First-principles data

Calculations on Mg₂CdTeSe₂ (#4) with WC yield an E_form of -0.89 eV atom⁻¹. With PBEsol, we obtain for MgScTi₂N (#123) an intrinsic resistivity at 300 K of 28.0 μΩ cm. With PBEsol, we obtain for Fr₂AgGaF₆ (#225) a V/N of 17.4 Å³/atom. With PET-OMat-S (machine-learned potential), we obtain for VTaCN (#157) (remark: without LO-TO splitting) a highest Γ-point phonon frequency of 752 cm⁻¹. With r2SCAN, we obtain for LiHfNO (#187) a lattice thermal conductivity parallel to c (300 K) of 59.46 W/(m K). Calculations on La2Ni3PdAs4 (C222) with PET-OMat-S (machine-learned potential) yield a max. Γ phonon freq. (computed cell) of 228.9 cm⁻¹. With PBEsol, we obtain for PbSi₅C₆ (#157) a long-wavelength index of refraction (isotropic average) of 2.915 and a birefringence (ne − no) of 0.066. Calculations on Li₂PbGeTeS₂Se (#8) with optPBE-vdW yield an electron effective mass of 0.40 mₑ. With PET-MAD-S 1.6 (machine-learned potential), we obtain for Li₂YBiTe₄ (#10) an E_form of -1.07 eV atom⁻¹. Calculations on ScPt2Ni (P4/mmm) with SevenNet-l3i5 (machine-learned potential) yield a bulk modulus B0 of 190 GPa. With r2SCAN, we obtain for Pb2Sb2O4BrCl (Amm2) a density of 7.095 g/cc, a mean distance to the closest neighbouring atom of 2.407 Å, a lattice parameter a of 5.481 Å, a b-axis length of 5.667 Å, a unit-cell edge length c of 12.62 Å and a mean Br–neighbor distance (16 nearest neighbors) of 3.565 Å. With OFR2, we obtain for La2AgAuIn2Ga4 (C2) an E_form of -0.58 eV atom⁻¹.